amorphous InGaZnO_x (In/Ga/Zn molar ratio 5/1/6), O atom (bonded to 2 In and 2 Zn; 2.63 Å from the defect) at interstitial H (charge -1; as H on metal; nearest metals Zn at 1.7 Å, In at 1.9 Å, Zn at 2.2 Å, Zn at 3.3 Å and Zn at 3.3 Å)
functional: DFT (r2SCAN)
remark: such values missed their lab check; a learned potential made the glass; usually not the lowest form at this charge
nuclear quadrupole coupling constant C_Q of ¹⁷O: 2.09 MHz
asymmetry η_Q of the quadrupole coupling tensor: 0.85